When a Pb atom occupying a Nb lattice site in 1T-NbSe2 (P-3m1) (25% Pb) is calculated with DFT (LDA), the density of states within about 0.4 eV of the Fermi level is 0.414 states/eV per atom.

When an As atom occupying a Sb lattice site in EuMg2Sb2 (P-3m1) (25% As) is calculated with PBEsol+U, the density of states within about 0.4 eV of the Fermi level is 0.028 states/eV per atom, the spin polarisation near the Fermi level is 63.35 %, the net spin moment of the cell is 14 μB and the largest spin moment on one atom is 6.749 μB.

We ran DFT (r2SCAN) on TaNb3Mo4 (Pmmm) and found that its density of states within about 0.4 eV of the Fermi level is 0.694 states/eV per atom.

When Cu substituting for Zn in CaZnGe (P63/mmc) (1 in 8) is calculated with DFT (LDA), the density of states within about 0.4 eV of the Fermi level is 0.251 states/eV per atom.

We ran r2SCAN+D3(BJ)-ATM on ZrPtZn (P-62m) and found that its density of states within about 0.4 eV of the Fermi level is 0.591 states/eV per atom.

When a Na atom occupying a Hf lattice site (4-fold site) in Hf3Ge2 (P4/mbm) (1 in 18) is calculated with rMS-RPBEl, the density of states within about 0.4 eV of the Fermi level is 0.581 states/eV per atom.

When Ca3Cu2O4Br2 (I4/mmm) is calculated with HSE06+D3(BJ), the density of states within about 0.4 eV of the Fermi level is 0.112 states/eV per atom.

We ran r2SCAN+SOC on Mg2Rh (P-62m) and found that its density of states within about 0.4 eV of the Fermi level is 0.327 states/eV per atom.